Compound	Case	Functional	Remark	Minimum bond length from adsorbed-species ruthenium to surface silicon [Å]	Minimum Ru(ads)-Ru(surf) bond distance [Å]	Minimum bond length from adsorbed-species carbon to surface ruthenium [Å]	Minimum bond length from adsorbed-species chlorine to surface ruthenium [Å]	Longest Ru-C bond length in the adsorbate [Å]	Longest C-O bond length in the adsorbate [Å]
RuCl2(CO)3 adsorbed on Ru/Si-terminated CsCl-type RuSi(110) precovered with 3.1 N(CH3)2 per nm²	surface cell area 0.97 nm²	rev-vdW-DF2	the surface itself rearranges	2.43	2.88	2.10	2.51	2.00	1.19